DFT results

r²SCAN+rVV10 gives one N2 molecule on free-standing graphene with a ten-atom hole (two fused rings) whose 8 rim atoms each carry one H (in its physisorption well) a distance of its centre of mass from the sheet's mid-plane of 2.18 Å, a lateral distance of its centre of mass from the defect's centre of 0.06 Å, an acute angle between the molecule's axis and the sheet's normal of 86 degrees, a Bader charge of the molecule of -0.01 e, a shortest distance from the molecule's N to the sheet's H of 2.90 Å and a shortest distance from the molecule's N to the sheet's C of 3.65 Å.
r²SCAN+rVV10 gives one molecule of NO on a suspended single-layer h-BN nanosheet with a V_6 pore (one hexagon removed) whose 6 edge atoms are each decorated with one H (dissociated and chemisorbed) (remark: bonds of the sheet break open; the molecule pulls one of the sheet's atoms from its place; one such state, which may not be the lowest) a distance of its centre of mass from the sheet's mid-plane of 0.08 Å, a lateral distance of its centre of mass from the defect's centre of 1.64 Å, a Bader charge of the molecule's atoms together of -1.90 e, a shortest distance from the molecule's O to the sheet's B of 1.37 Å, a shortest distance from the molecule's N to the sheet's N of 1.36 Å and a shortest distance from the molecule's O to the sheet's H of 0.96 Å.